DFT results

LDA predicts that Co4GaAl2Sn in Pmmm (remark: doubtful: it includes the strain energy of another functional's geometry) has an alloy formation enthalpy from the Pmmm parent compounds Co<sub>4</sub>GaAl<sub>3</sub> and Co<sub>4</sub>GaSn<sub>3</sub> of 35.37 meV atom⁻¹.